Simulation summary

formula  symmetry  system  functional  remark  result
shandite Co<sub>3</sub>InSnS<sub>2</sub>  -  p-type carriers  HSE06+SOC  -  Seebeck coefficient α for a doping density of 1e+18/cm³ at 300 K 397 uV/K; Seebeck coefficient α for a doping density of 1e+19/cm³ at 300 K 237 uV/K; Seebeck coefficient α for a doping density of 1e+20/cm³ at 300 K 132 uV/K; Seebeck coefficient α for a doping density of 1e+21/cm³ at 300 K 41 uV/K
OsSbSe  P2<sub>1</sub>/c, No. 14  -  r2SCAN+SOC  The undoped crystal's own electrons and holes change the coefficient by 10 μV/K or more up to 10¹⁸ per cm³ at 900 K, and the second set's often at heavier doping and lower temperature too. Those values hang on the gap, and on giving electrons and holes the same relaxation time. r2SCAN usually makes a gap too narrow. HSE06 gives these bands a gap of 1.63 eV  undoped Seebeck coefficient α at 600 K (scattering rate ∝ DOS) 354 uV/K; undoped Seebeck coefficient α at 900 K (scattering rate ∝ DOS) 195 uV/K
Al<sub>4</sub>Sb<sub>3</sub>As  P-43m, No. 215  at T = 300 K  r2SCAN+rVV10  -  phonon frequency at which cumulative κ<sub>lat</sub> reaches 50% of the total 52 cm^-1; phonon frequency at which cumulative κ<sub>lat</sub> reaches 90% of the total 97 cm^-1
SrCaAuSb  F-43m, No. 216  -  r2SCAN meta-GGA  -  powder SHG coefficient 85.5 pm/V; maximum SHG coefficient d for parallel pump and harmonic polarizations 117 pm/V; index of refraction 4.818; Miller's ratio 0.008 pm/V
MoMn<sub>2</sub>P<sub>12</sub>  C2/c, No. 15  at T = 300 K  r2SCAN meta-GGA  -  lattice heat conductivity 29 W/(m K); κ<sub>lat</sub> without phonon-isotope scattering 30 W/(m K); lattice thermal conductivity of a polycrystal with 100 nm grains 14 W/(m K); thermal diffusivity of the lattice 13 mm²/s; C<sub>V</sub>/V 2.31 MJ/(m³ K); heat-capacity-weighted phonon–phonon linewidth in per cent of frequency 0.19
γ-tin difluoride  P4<sub>1</sub>2<sub>1</sub>2, No. 92  -  r2SCAN meta-GGA  -  conduction-band Fröhlich electron–phonon coupling constant 4.17; binding energy of the electron polaron 166 meV; polaron mass for electrons 2.1 m_e; Fröhlich coupling constant α for holes 5.76; average energy of the polar longitudinal-optic modes 37 meV
BaCo<sub>2</sub>(P<sub>2</sub>O<sub>7</sub>)<sub>2</sub>  P-1, No. 2  -  r2SCAN+U and HSE06  -  maximum polar-mode LO frequency ω<sub>LO</sub> 1265 cm^-1
Ba(AsF<sub>6</sub>)F  P-1, No. 2  n-type carriers  HSE06+SOC  -  Seebeck coefficient α for a doping density of 1e+18/cm³ at 300 K -479 uV/K; Seebeck coefficient α for a doping density of 1e+19/cm³ at 300 K -284 uV/K; Seebeck coefficient α for a doping density of 1e+20/cm³ at 300 K -114 uV/K; Seebeck coefficient α for a doping density of 1e+21/cm³ at 300 K -28 uV/K
BaYCuTe<sub>2</sub>S  Cmcm, No. 63  -  r2SCAN+SOC  The undoped crystal's own electrons and holes change the coefficient by 10 μV/K or more up to 10¹⁹ per cm³ at 900 K, and the second set's often at heavier doping and lower temperature too. Those values hang on the gap, and on giving electrons and holes the same relaxation time. r2SCAN usually makes a gap too narrow. HSE06 gives these bands a gap of 1.06 eV  intrinsic conductivity per unit relaxation time (σ/τ) at T = 600 K 0.0044 ×10¹⁸ per Ω m s; intrinsic conductivity per unit relaxation time (σ/τ) at T = 900 K 0.076 ×10¹⁸ per Ω m s
NiMnTeO<sub>6</sub>  P4<sub>2</sub>nm, No. 102  -  r2SCAN+U  -  298 K rms displacement ⟨u_c²⟩^(1/2) of oxygen atoms 0.061 Å; root mean square atomic displacement (O, ⊥ c, 298 K) 0.075 Å
Ca<sub>2</sub>V<sub>3</sub>O<sub>8</sub>  P6<sub>3</sub>, No. 173  -  r2SCAN+U  -  average on-site force constant of Ca 160 N/m; average on-site force constant of V 323 N/m; average on-site force constant of O 203 N/m
Bi<sub>2</sub>OSe<sub>2</sub>  P4/nmm, No. 129  -  r2SCAN+rVV10  -  mass-specific isochoric heat capacity at 298 K 0.199 J/(g K)
potassium hexafluorotechnetate(IV) (K<sub>2</sub>TcF<sub>6</sub>)  P-3m1, No. 164  -  r2SCAN meta-GGA  -  298 K rms displacement ⟨u_c²⟩^(1/2) of potassium atoms 0.144 Å; root mean square atomic displacement (K, ⊥ c, 298 K) 0.136 Å; 298 K rms displacement ⟨u_c²⟩^(1/2) of technetium atoms 0.112 Å; root mean square atomic displacement (Tc, ⊥ c, 298 K) 0.096 Å; 298 K rms displacement ⟨u_c²⟩^(1/2) of fluorine atoms 0.151 Å; root mean square atomic displacement (F, ⊥ c, 298 K) 0.148 Å
Zn<sub>3</sub>P<sub>2</sub>S<sub>8</sub>  P-4n2, No. 118  -  r2SCAN meta-GGA  -  one-dimensional rms displacement of Zn atoms at 298 K 0.114 Å; one-dimensional rms displacement of P atoms at 298 K 0.093 Å; one-dimensional rms displacement of S atoms at 298 K 0.111 Å
half-Heusler YPdSb  F-43m, No. 216  -  r2SCAN meta-GGA  -  maximum polar-mode LO frequency ω<sub>LO</sub> 185 cm^-1
Al<sub>2</sub>CrS<sub>4</sub>  I-4, No. 82  at T = 600 K  r2SCAN meta-GGA  -  lattice thermal conductivity along the a axis within a single 100 nm grain 2.3 W/(m K); phonon thermal conductivity in the b direction inside one 100 nm grain 2.3 W/(m K); lattice thermal conductivity along the c axis within a single 100 nm grain 2.1 W/(m K)